DFT results

formula  space group  case  method  remark  result
AsMnSe$_4$  #12  nanosheet, number of layers: 1  LDA  doubtful: it includes the strain energy of another functional's geometry  formation energy -0.10 eV per atom
Cu6BiO8  Fm-3m  neutral Cu vacancy, 30-atom cell  HSE12s  -  electronic density of states near the Fermi level (within about 0.4 eV) 0.418 states/eV per atom
C$_3$NbTaW$_2$  #160  W$_{\mathrm{Nb}}^{×}$ defect, 28 atoms per supercell, pure elements as reference  r2SCAN  -  energy of formation 1.04 eV
AuBiPdSn  #156  Au$_{\mathrm{Pd}}^{×}$ defect, 36 atoms per supercell, pure elements as reference  MACE-MPA-0 (machine-learned potential)  -  energy of formation 0.64 eV
stannite-type CdCu$_2$GeTe$_4$  -  Re$_{\mathrm{Cd}}$ defect, substitution level 1/4  HSE06  doubtful: it includes the strain energy of another functional's geometry  energy of substitution 3.96 eV
F$_8$Ge$_2$Zr  #12  nanosheet, N = 2 layers  r2SCAN+rVV10  -  mean nearest-neighbor separation 1.949 Å; thickness d from the bottommost to the topmost atom 7.730 Å; average interlayer spacing 4.950 Å
ordered Hf$_{0.25}$Zr$_{0.25}$Ti$_{0.5}$O$_2$  #3  -  SevenNet-0 (machine-learned potential)  -  mixing energy relative to ZrTiO$_4$ and HfTiO$_4$ in the P2/c structure 5.431 meV atom⁻¹
magnesium cyanamide (MgCN$_2$)  #166  (10$\bar{1}$0) facet, 5.6-Å-thick slab  LDA  doubtful: the cells may differ in a second way, such as a distortion that only some of them made, so their differences needn't come from the stated change  electron affinity 4.53 eV